Calculations on the formation of CH3CCHC* and H* from adsorbed CH3CHCHC on (010)-oriented ScSi with Sc/Si surface termination (Miller indices for c < a < b) with harmonic transition-state theory on rev-vdW-DF2 (remark: this method missed its lab check on barriers) yield a log10 of the rate constant of the forward reaction in s⁻¹ at 200 °C of 5.9, a log10 of the rate constant of the forward reaction in s⁻¹ at 300 °C of 7.1, a log10 of the rate constant of the forward reaction in s⁻¹ at 400 °C of 7.9 and a log10 of the reverse rate coefficient in s⁻¹ per surface site at 300 °C, for unit coverages of the reacting species of 5.1.
Calculations on the band of the rock of CH3 bonded to Al (the higher in wavenumber of 2 such; one mode per cell) at the reacting site after the step Si-H* + AlMe3 → Si-AlMe2* + CH4 on Si(100)-(2×1), with one H on each dimer atom (1.2 nm² cell) with r²SCAN+rVV10 (remark: the product may have lower forms) yield a ν̃_harm of 729 cm-1 and a harmonic frequency with H replaced by D of 605 cm-1.
Calculations on an O atom (bonded to 1 In and 2 Ga; 2.96 Å from the defect) at interstitial H (charge -1; as a hydroxyl; nearest metals Ga at 2.4 Å, In at 2.7 Å, In at 2.8 Å, Ga at 2.8 Å and In at 3.0 Å) in a-In-Ga-O (cation ratio In:Ga = 2:1) with r2SCAN meta-GGA (remark: such values missed their lab check; a learned potential made the glass; it may ionize in a larger cell; metals trap two of the electrons, and in HSE06 such forms are almost never as stable as charge +1) yield a NQCC C_Q for ¹⁷O of 5.24 MHz and an asymmetry parameter η of the electric field gradient tensor of 0.33.
Calculations on the reaction Rh(acac)(cod)* → Rh(cod)* + acac* on Rh(211) precovered with 4.5 Si per nm² (1.78 nm² cell, acac: acetylacetonate, cod: 1,5-cyclooctadiene) with harmonic transition-state theory on rev-vdW-DF2 (remark: this method missed its lab check on clean surfaces' barriers; only an estimate, as no saddle converged; may be too fast, as any rise to the separated fragments isn't counted) yield a log10 of the rate constant of the forward reaction in s⁻¹ at 200 °C of 9.6, a log10 of the rate constant of the forward reaction in s⁻¹ at 300 °C of 10.1, a log10 of the rate constant of the forward reaction in s⁻¹ at 400 °C of 10.5 and a log10 of the fraction of gas-phase collisions with the surface that lead to reaction at 300 °C of 0.0.
Calculations on the Ca–Hf complex (Ca_Al–Hf_Al) in alpha-alumina (charge 0, atom: Ca with 6 O at 2.06 to 2.36 Å, part of the defect) with PBEsol ΔSCF on r²SCAN geometries (remark: such values missed their lab check, which had only other elements) yield a Ca 2p core-level shift with respect to Ca_Al in the -1 charge state of 0.58 eV.
Calculations on Ca on In's site in wurtzite InN (P63mc) with DD-RSH-CAM (remark: an unsure finite-size correction; this method missed its lab check on levels) yield a zero-phonon line energy E_ZPL for capture of an electron by the defect with charge 0 of 0.32 eV, a relaxation energy for electron capture in charge state 0 of 0.48 eV, a ⟨ħω⟩ (e⁻ capture, initial q = 0) of 42 meV, a S (Huang–Rhys, lower bound) for e⁻ capture at q = 0 of 11.6 and a classical barrier for nonradiative electron capture in the 0 charge state of 0.01 eV.
With r2SCAN meta-GGA, we obtain for Ni solute in MoC (molybdenum monocarbide) (P-6m2, no. 187) (element-rich limits at μ_i = μ_i(pure element) or where a vacancy formation energy reaches zero, other compounds neglected) (remark: not checked against measurements) an equilibrium E_a for interstitial diffusion from the ground-state site, Mo-rich of 4.57 eV and an equilibrium E_a for interstitial diffusion from the ground-state site, C-rich of 5.00 eV.
Calculations on thermal ALD of CuAl on Al/Cu-terminated η2-CuAl(001) (axes b < c < a) from [Cu(iPr-amd)]2, then Al(C2H5)3 (doses: 10 Pa for 2 s then 100 Pa for 10 s, with 5 s purges, iPr-amd: N,N'-diisopropylacetamidinate) with a mean-field microkinetic model on RPBE//rev-vdW-DF2 (worse than guessing on published processes) (remark: this model missed its lab check; growth from the precursor alone may be false; the precursor already loosens a ligand as it lands; the model has no sink for the precursor's carbon, so any that stays limits growth; no growth of CuAl, with solid C favoured; that may be false, as this functional puts deposition too far uphill) yield a net Al loading per cycle at T = 200 °C of 0.00 atoms/nm² and a net Cu loading per cycle at T = 200 °C of 0.00 atoms/nm².
Calculations on interstitial H in amorphous In-Ga-Zn-O with an In:Ga:Zn atomic ratio of 10:1:1 (177-atom model no. 7) with DD-PBE0 + transition-state theory with r²SCAN prefactors (remark: a learned potential made the glass; the activation energy is too high, to judge by measurements) yield a common logarithm of the defect's diffusion coefficient in cm² s⁻¹, charge state +1, 100 °C of -16.9, a common logarithm of the defect's diffusion coefficient in cm² s⁻¹, charge state +1, 200 °C of -13.5, a common logarithm of the defect's diffusion coefficient in cm² s⁻¹, charge state +1, 300 °C of -11.3 and a common logarithm of the defect's diffusion coefficient in cm² s⁻¹, charge state +1, 400 °C of -9.7.
With r²SCAN on HSE06 geometries, we obtain for Ge on Y's site next to Ge on Y's site in cubic Y2O3 (Ia-3) (charge -1, spin 1/2, on the Y site with 6 O at a mean 2.28 Å and the Y site with 6 O at a mean 2.28 Å, about C1 symmetry) (remark: this charge is never the stable one) a net spin magnetization summed over all Ge sites of 0.49 electrons, a net spin magnetization summed over all O sites of 0.49 electrons and a net spin magnetization summed over all Y sites of 0.02 electrons.
Calculations on O-site C with added H close to the a-HfO2/a-InGaZnO4 interface (3.7 Å into the a-InGaZnO4 from interface 2) with r2SCAN meta-GGA (remark: one site in one model; the passivant doesn't stay bonded at the defect; its depth differs with its charge; this method missed its lab check) yield a bond length O-H (q = +7) of 1.002 Å, a harmonic O-H bond-stretching frequency, q = +7 of 2990 cm-1, an O-H stretch wavenumber with anharmonic correction, charge +7 of 2542 cm-1, a harmonic O–D stretching frequency, charge state +7 of 2177 cm-1 and an anharmonic fundamental O–²H stretch wavenumber, charge state +7 of 1950 cm-1.
Calculations on interstitial oxygen in amorphous indium gallium oxide (In:Ga = 3:1) (at a site where it sits at charge 0 as a peroxide ion, one O bonded to In at 2.11 and 2.13 Å, the other O to In at 2.12 Å and Ga at 2.14 Å, E_F at the CBM, referenced to ½O2) with HISS (remark: a learned potential made the glass; not checked against measurements, and a related check on crystals missed; a single hole may be bound too weakly; one site in one model; includes a lasting rearrangement of the glass) yield a formation energy of the defect in the -1 charge state of -0.10 eV.
Calculations on SiH3N(CH3)2 adsorbed on Co/Si-terminated CoSi(100) precovered with 8.5 Cl per nm² (1.17 nm² cell) with r²SCAN+rVV10//rev-vdW-DF2 (remark: the same calculation in rev-vdW-DF2 missed its lab check on clean surfaces; the surface itself rearranges; an adsorbed state may be short-lived; it may split as it lands; the slab's lower magnetic state isn't used; it binds differently on the clean surface) yield a change in adsorption energy relative to the clean surface (positive = weaker binding) of 1.93 eV.
Calculations on the Ga–Si complex (Ga_Ge–Si_Ge) in rutile germanium dioxide (P42/mnm, no. 136) (charge +1, spin 1, about Cs symmetry, nucleus: O with 2 Ge at 1.86 to 1.87 Å and 1 Ga at 1.93 Å, 2.7 Å from the atom with the most spin, mean of 2 alike) with PBEsol on HSE06 geometries (remark: not a gapped ground state in this method) yield a ¹⁷O isotropic hyperfine coupling constant of -0.13 MHz, an A_dip(¹⁷O) (A∥ = A_iso + 2A_dip) of -2.73 MHz, a ¹⁷O quadrupole coupling constant of 6.71 MHz and a site spin magnetisation (Voronoi-cell integration) of 0.039 electrons.
Calculations on an ordered monolayer of the thiol C11H25NS (R-SH → RS* + ½ H2, R = 11-aminoundecyl) on bare Ni(111) substrate (molecules packed at 3.85 per nm², 1 to a cell) with rev-vdW-DF2 (remark: this kind of calculation missed its lab check; such changes were mostly too negative) yield a coating-induced work function change of -2.41 eV.
Calculations on a surface O atom (bonded to H and Ga; accepting 2 H bonds from O, donating an H bond to F; 0.1 Å below the adsorbate-free surface's top heavy atom) beside reacted MoF6 (turned into F6MoO (with O from the slab, on Ga)) on GaN(0001) with 75% OH and 25% H2O on the top-layer Ga sites (coverage = 0.95/nm2) with HSE06 ΔSCF on r²SCAN+rVV10 geometries (remark: its lab check passed, but had no case like this; the slab has an unscreened polarization field; the surface is metastable, as it has a lower form; the slab's own field lowers the top's lines by roughly 0.2 eV against the substrate's; other products may be lower) yield a BE(O 1s) relative to E_vac of the surface prior to adsorption (single-line experimental calibration) of 536.13 eV.
Calculations on a Co dopant on an Y site (Co_Y) in rhombohedral yttrium oxyfluoride (R-3m, no. 166) with DD-RSH-CAM yield a minimum Co–O interatomic distance in charge state +3 of 1.82 Å, an off-centre displacement of the Co atom at charge +3 of 0.74 Å, a minimum Co–O interatomic distance in charge state 0 of 1.84 Å, an off-centre displacement of the Co atom at charge 0 of 0.57 Å, a minimum Co–O interatomic distance in charge state -1 of 2.07 Å and an off-centre displacement of the Co atom at charge -1 of 0.34 Å.
Calculations on (0001) cleavage through a layer of substitutional Pb on Ru sites in Ru (ruthenium) (P63/mmc, no. 194) (Pb areal density 3.95 nm⁻², i.e. 1 per 4 in-plane primitive cells, uncharged cell, interlayer spacing 2.13 Å at the cut) with RPBE on rescaled r²SCAN geometries (remark: the same calculation in r2SCAN missed its lab check; may be of another magnetic state) yield a segregation energy per Pb atom from the bulk to the relaxed fracture surface (negative for an embrittler) of -3.44 eV and a relative change in relaxed cleavage energy compared with the pristine crystal of -43.7 %.
Calculations on Ni/Si-terminated NiSi(010) with one Ni atom 0.1 Å below the surface replaced by S (b < a < c setting, S relaxes off-site) with rev-vdW-DF2 (remark: this method missed its lab check on pure metals; metastable, as the impurity lies lower away from the site) yield a substitutional formation energy (S from H2S(g) − H2(g), Ni to ferromagnetic solid Ni) of -0.50 eV and an E_segr from a like site at 5.0 Å depth to this site (negative if exothermic) of -3.58 eV.
Calculations on the gas-phase insertion MoHCp(CO)3 + SiCl2 → Mo(SiHCl2)Cp(CO)3 with ωB97X-D3(BJ) yield a Δ_rS(298 K, 1 bar) of -186.7 J/(mol K) and a ΔZPE of reaction of 11.0 kJ mol⁻¹.
With ωB97M-V on a saddle from the learned potential OrbMol-v2, we obtain for the gas-phase reaction Ru(C2H5)Cp(CO)2 + SiF(OH)(OSiH3)2 → Ru(OSiF(OSiH3)2)Cp(CO)2 + C2H6 (second reactant: a molecular model of a silanol beside a fluoride; surface modeled: silica) (remark: not checked against measurements; DFT didn't confirm this saddle) a TS electronic energy relative to the isolated reactants (singlet surface, step 2 of 2) of 100.5 kJ mol⁻¹.
With r²SCAN molecular dynamics, we obtain for one impact of a neutral 50 eV Ar atom on clean (110) surface of molybdenum (target at 0 K, bombarded at 55° to the normal, line of incidence 1.26 and 1.00 Å from two Mo atoms in the top surface plane, depth zero at the highest host atom, negative on the vacuum side) (remark: one trajectory, not a mean) a projectile depth d(t = 78.8 fs) of -4.26 Å.
Calculations on HfO2:Al,Si (antipolar Pbca, Al = 12.5% of cations, Si = 6.25% of cations, compensating V_O = 3.12% of O sites) (0 GPa, Hf26Al4Si2O62 quasirandom supercell, single configuration) with r2SCAN meta-GGA (remark: not checked against measurements) yield a pseudocubic short-axis length of 4.955 Å, an intermediate pseudocubic lattice parameter of 5.026 Å and a long-axis lattice parameter of the pseudocubic cell of 5.156 Å.
Calculations on MoH(O)2Cl + SiH4 → MoH2(O)2 + SiH3Cl (gas-phase ligand exchange) with transition-state theory with Eckart tunneling on CCSD(T)//ωB97X-D3(BJ) (remark: not checked against measurements; its basis overbinds saddles with such heavy atoms, so the barrier is probably too low) yield a decadic logarithm of the reaction rate constant in cm³ per molecule per second at 100 °C in the high-pressure limit of -25.6, a decadic logarithm of the reaction rate constant in cm³ per molecule per second at 200 °C in the high-pressure limit of -23.0, a decadic logarithm of the reaction rate constant in cm³ per molecule per second at 300 °C in the high-pressure limit of -21.3 and a decadic logarithm of the reaction rate constant in cm³ per molecule per second at 400 °C in the high-pressure limit of -20.1.